Simulation summary

Ir5Zn2GaB2 (P4/mbm) / r2SCAN / number of electrons in occupied 4p states per Ga atom 2.4 / EF-referenced center of mass of the occupied Ga 4p partial DOS -4.60 eV / number of electrons in occupied 2p states per B atom 2.6 / EF-referenced center of mass of the occupied B 2p partial DOS -5.55 eV